tetragonal Ag1 In3 Sr1 (space group No. 107) / DFT-r2SCAN / B0: 49 GPa
rhombohedral C6H14Cl6N2Pt (space group No. 166) / r²SCAN+rVV10 / B0: 21 GPa
trigonal Al1 La1 Mo1 O6 (space group No. 149) / DFT-r2SCAN / B0: 150 GPa
orthorhombic Co2 La3 Sn7 (space group No. 65) / DFT-r2SCAN / B0: 74 GPa
ScRh2PdB (space group P4/mmm) / DFT-r2SCAN / B0: 200 GPa
CrSbS2 (space group R-3m) / DFT-r2SCAN / B0: 77 GPa
orthorhombic Ca3 F2 Sn1 (space group No. 63) / DFT-r2SCAN / B0: 45 GPa
Ca4AlGe3 (space group Pmm2) / DFT-r2SCAN / B0: 48 GPa
NaCl-type ErSb / r²SCAN+rVV10 / B0: 69 GPa
rhombohedral Hf4 Mn1 O24 P6 (space group No. 148) / r²SCAN+U / B0: 105 GPa
monoclinic C4H7KO6 (space group No. 9) / r²SCAN+rVV10 / B0: 29 GPa
tetragonal Al2 In1 Ti9 (space group No. 123) / DFT-r2SCAN / B0: 102 GPa